DFT results

| Crystal | Symmetry | Method | Result |
|---|---|---|---|
| InNbTaC | P-3m1 | HSE | density of states within about 0.2 eV of the Fermi level 0.336 states/eV per atom |
| InCuSr | C2/m | r²SCAN | density of states within about 0.2 eV of the Fermi level 0.500 states/eV per atom; Drude plasma energy (mean over directions) 3.863 eV; resistivity times mean free path, ρλ (mean over directions) 19.80 10⁻¹⁶ Ω m² |
| Au2Pt3 | R-3m | LDA | density of states within about 0.2 eV of the Fermi level 1.016 states/eV per atom |
| Ni2Co2Ru | R-3m | SCAN+rVV10 | density of states within about 0.2 eV of the Fermi level 1.074 states/eV per atom; spin polarisation near the Fermi level -40.01 %; largest spin moment on one atom 1.918 μB |